DFT results

Si, Ga-vacancy complex, charge -1, spin 1, about C3v symmetry, nucleus: Si with 4 Si at 2.35 to 2.37 Å, 2.37 Å from the atom with the most spin, mean of 6 alike | DFT-HSE06 (remark: the isotropic part lacks core polarization) | eigenvalue of A(²⁹Si) closest to zero -6.22 MHz | middle principal silicon-29 HFC value by magnitude -7.03 MHz | largest-magnitude principal value of the ²⁹Si hyperfine tensor -13.2 MHz